DFT results

Crystal  Space group  System  Functional  Remark  Result
double perovskite NbLa₂LiO₆  -  (001)-plane biaxial strain: +2.4%  mBEEF  -  calculated E_g^dir 4.018 eV
ZnSiO3  Pnma  on the lattice of ZnGeO3  r²SCAN  -  hole effective mass (harmonic mean over directions) 1.946 m0; median of the optical transition energies 11.13 eV
PdCo₂La₆  P3̄1m  -  GGA-PBEsol  -  cell volume per atom 30 Å3/atom
ordered TiS₀.₇₅Se₀.₂₅Te  P3m1  -  r²SCAN+rVV10  -  E_form -1.0 eV/atom
Cd₆S₂SeTe₃  Cm  (001)-plane biaxial strain: -2%  HSEsol  -  calculated E_g 1.1 eV
GaAg₂CoSc₄  R3̄m  -  HSE  -  DOS within ~0.2 eV of E_F 0.518 states/eV per atom
IrSbS  P21/c  -  TM  doubtful: it includes the strain energy of another functional's geometry  E_form -0.5 eV/atom
Zn₃Pb₃Se₄Te₂  P3m1  -  M06  -  calculated E_g^dir 1.689 eV
Sn₃AuPd₅  P6₃/mcm  -  GGA-PBEsol  without LO-TO splitting  highest optical phonon frequency at Γ 219 cm⁻¹
Pt3Al  Pm-3m  -2% biaxial strain in the (111) plane  DFT-LDA  -  DOS within ~0.2 eV of E_F 0.644 states/eV per atom; ⟨v_F⟩ 3.906 10⁵ m/s
Au₈Ni  I4/mmm  +1% uniaxial deformation along [100]  EAM (force field)  -  cell volume per atom 16 Å3/atom
SnIBr2  C2/m  -2% biaxial strain in the (001) plane  HSE06+D3  -  cell volume per atom 45 Å3/atom